DFT results

alpha-niobium(IV) oxide (I4₁/a), v_Nb× (site 2 of 2), 48-atom supercell, Nb-rich conditions; HSE06 hybrid DFT (remark: doubtful: it includes the strain energy of another functional's geometry); formation energy E_f: 3.67 eV
Nb₂WMoSe₈ (P6̄m2), W_Nb×, pure-element reservoirs, 36-atom supercell; rVV10; formation energy E_f: 0.99 eV
ordered Ta₀.₅Nb₀.₅C (R3̄m), v_C× (next to 6 Nb), pure-element reservoirs, 32-atom supercell; DFT (PBEsol); formation energy E_f: 0.31 eV
SnPtSe₄ (P3̄m1), v_Sn×, pure-element reservoirs, 24-atom supercell; PET-MAD-S 1.6 (machine-learned potential) (remark: doubtful: it includes the strain energy of another functional's geometry); formation energy E_f: 3.25 eV
ScAg₂Zn (P4mm), Sc_Zn×, pure-element reservoirs, 32-atom supercell; HSE06 hybrid DFT (remark: doubtful: it includes the strain energy of another functional's geometry); formation energy E_f: 0.41 eV
Hf3Sn2S5Se5 (P3m1), neutral S-on-Sn antisite (site 2 of 2), 45-atom cell, from the pure elements; SevenNet-l3i5 (machine-learned potential) (remark: doubtful: it includes the strain energy of another functional's geometry); formation energy E_f: 2.78 eV
Ta₅Ni₄P₄ (P1̄), v_P×, pure-element reservoirs, 26-atom supercell; DFT (PBEsol); formation energy E_f: 4.00 eV
Cd₂Hg₂ZnS₅ (Cm), Cd_Hg× (site 1 of 2), pure-element reservoirs, 50-atom supercell; DFT (PBEsol); formation energy E_f: -0.90 eV
NaAg₂PS₄ (I4̄2m), Ag_Na×, pure-element reservoirs, 32-atom supercell; SevenNet-l3i5 (machine-learned potential); formation energy E_f: 2.26 eV
LaCoIn₅ (P4/mmm), In_Co×, pure-element reservoirs, 28-atom supercell; OFR2 (remark: doubtful: it includes the strain energy of another functional's geometry); formation energy E_f: 0.63 eV
Y₃Au₄Si₄ (Immm), Si_Au× (4-fold site), pure-element reservoirs, 33-atom supercell; PET-OMat-S (machine-learned potential); formation energy E_f: 0.86 eV
Ti₄Nb₃N₇ (C2/m), v_N× (site 1 of 4), pure-element reservoirs, 42-atom supercell; SevenNet-l3i5 (machine-learned potential); formation energy E_f: 1.78 eV
Pb₂Sn₂S₃Te (P1̄), v_S× (next to 2 Pb and 4 Sn), pure-element reservoirs, 32-atom supercell; PET-OMAD-S (machine-learned potential); formation energy E_f: 1.85 eV
Hf3IrAu2Al3 (P31m), neutral Hf-on-Au antisite, 27-atom cell, from the pure elements; vdW-DF3-opt2 (remark: doubtful: it includes the strain energy of another functional's geometry); formation energy E_f: 3.26 eV
Ga₆AlSb₇ (P1), v_Ga× (site 3 of 6), pure-element reservoirs, 28-atom supercell; OFR2 (remark: doubtful: it includes the strain energy of another functional's geometry); formation energy E_f: 2.45 eV
ordered In₀.₃₇₅Ga₀.₆₂₅N (Cm), v_N× (site 4 of 6), pure-element reservoirs, 32-atom supercell; HSE06 hybrid DFT (remark: doubtful: it includes the strain energy of another functional's geometry); formation energy E_f: 2.79 eV
Zn₄S₂SeTe (Pmm2), Se_Te×, pure-element reservoirs, 32-atom supercell; DFT-LDA (remark: doubtful: it includes the strain energy of another functional's geometry); formation energy E_f: -0.53 eV
Ti5Ni5Ge6 (Pm), neutral Ge-on-Ni antisite (site 2 of 4), 32-atom cell, from the pure elements; BEEF-vdW (remark: doubtful: it includes the strain energy of another functional's geometry); formation energy E_f: 0.69 eV
ordered AlP₀.₆Sb₀.₄ (Imm2), Sbᵢ×, pure-element reservoirs, 50-atom supercell; DFT (PBEsol); formation energy E_f: 3.36 eV
ordered Ge₀.₂₅Si₀.₇₅ (Pmmn), Si_Ge×, 32-atom supercell, Si-rich conditions; PET-MAD-S 1.6 (machine-learned potential); formation energy E_f: 0.00 eV
CdZn4SSe4 (I-4m2), neutral H interstitial, 30-atom cell, from the pure elements; r2SCAN+D4 (remark: doubtful: it includes the strain energy of another functional's geometry); formation energy E_f: 2.38 eV
Fe₈Al (I4/mmm), Hᵢ×, 27-atom supercell, Al-rich conditions; DFT-LDA (remark: doubtful: it includes the strain energy of another functional's geometry); formation energy E_f: -0.67 eV
HfGaAl2 (I4/mmm), neutral Hf-on-Al antisite, 36-atom cell, from the pure elements; r2SCAN+D3(BJ)-ATM; formation energy E_f: 1.24 eV
B₃N₂As (P3m1), Nᵢ×, pure-element reservoirs, 48-atom supercell; PET-OMat-S (machine-learned potential); formation energy E_f: 2.07 eV